TASK run on B substituting for the Ge atom at a dangling-bond site (three Ge back bonds) near the GeO2/Ge(001) interface, z = 0.8 Å into Ge, with z = 0 at interface 1 (remark: one site in one model; shallow levels aren't counted) finished: q(EF = E_VBM), Ge = 0.00 e, stable charge state with the Fermi level at the conduction band minimum of Ge = -1 e